Simulation summary

With anisotropic Eliashberg theory in PBEsol, we obtain for Ti3Nb2Mn6Al (P-3m1, no. 164) an anisotropic Eliashberg Tc of 4.7 K.